Task: estimate the r2SCAN+rVV10 result for La<sub>8</sub>Sb<sub>5</sub>Te [I-4].
Answer: total magnetic moment per atom 0.09 μ_B/atom

Q: What does r2SCAN+U+rVV10 give for Ag<sub>2</sub>CuCl<sub>6</sub> [P2<sub>1</sub>/c]?
A: The total magnetic moment per atom is 0.11 μ_B/atom.

Q: What does r2SCAN+U give for YCrTiO<sub>6</sub> [Cc]?
A: The total magnetic moment per atom is 0.11 μ_B/atom.

Q: What does r2SCAN give for Ti3Rh4Sn [Pmma]?
A: The total magnetic moment per atom is 0.00 μ_B/atom.

Q: What does r2SCAN give for PdZrF<sub>6</sub> [R-3]?
A: The total magnetic moment per atom is 0.00 μ_B/atom.

Q: What does r2SCAN give for Cr<sub>2</sub>RhIr [Pmm2]?
A: The total magnetic moment per atom is 0.00 μ_B/atom.

Q: What does r2SCAN+U give for LaMnO<sub>3</sub> (lanthanum manganite) [P6<sub>3</sub>/mmc]?
A: The total magnetic moment per atom is 0.00 μ_B/atom.

Task: estimate the r2SCAN result for CoPd<sub>6</sub>Zn<sub>5</sub> [Immm].
Answer: total magnetic moment per atom 0.18 μ_B/atom